{"formula": "Sc2Sr2S5", "sg": "Cmcm", "xc": "r2SCAN+rVV10", "magnetic moment [Bohr magnetons per atom]": 0.00}
{"formula": "InTi3N", "sg": "Cmcm", "xc": "r²SCAN", "magnetic moment [Bohr magnetons per atom]": 0.00}
{"formula": "TiFeCa2O6", "sg": "P2_1/c", "xc": "PBE", "magnetic moment [Bohr magnetons per atom]": 0.20}
{"formula": "Hf2LaRbO6", "sg": "I-42m", "xc": "r²SCAN", "magnetic moment [Bohr magnetons per atom]": 0.00}
{"formula": "AlZnNi3Y", "sg": "P2/m", "xc": "r²SCAN", "magnetic moment [Bohr magnetons per atom]": 0.00}
{"formula": "beta-LiAsSe2", "xc": "PBE", "magnetic moment [Bohr magnetons per atom]": 0.00}
{"formula": "NiY2LiO6", "sg": "P2_1/c", "xc": "r²SCAN", "magnetic moment [Bohr magnetons per atom]": 0.10}
{"formula": "Cr2RbHTe2", "sg": "P4/mmm", "xc": "r2SCAN+rVV10", "magnetic moment [Bohr magnetons per atom]": 0.00}
{"formula": "SnInCl5", "sg": "P2_1", "xc": "HSEsol", "magnetic moment [Bohr magnetons per atom]": 0.00}
{"formula": "SnAlCuSe4", "sg": "P222", "xc": "HSEsol", "magnetic moment [Bohr magnetons per atom]": 0.00}
{"formula": "PbAlB2O5F", "sg": "Cm", "xc": "r²SCAN", "magnetic moment [Bohr magnetons per atom]": 0.00}
{"formula": "ZnGdPO", "sg": "R-3m", "xc": "HSE06", "magnetic moment [Bohr magnetons per atom]": 0.00}
{"formula": "Al2Pt2Ce", "sg": "P4/nmm", "xc": "PBE", "magnetic moment [Bohr magnetons per atom]": 0.00}
{"formula": "AuAgCl4", "sg": "P4/mbm", "xc": "rev-vdW-DF2", "magnetic moment [Bohr magnetons per atom]": 0.00}
{"formula": "Sr2CaI6", "sg": "P42/mnm", "xc": "r2SCAN+rVV10", "magnetic moment [Bohr magnetons per atom]": 0.00}
{"formula": "MnCuCl4", "sg": "P2_1/c", "xc": "r2SCAN+rVV10", "magnetic moment [Bohr magnetons per atom]": 0.00}